| formula | symmetry | case | functional | formation energy (EF = Eg/2) [eV] |
|---|---|---|---|---|
| ZnSiSb2 | I-42d | interstitial Si, in the growth that favours it most | r2SCAN+rVV10 with HSE06 band edges | 3.25 |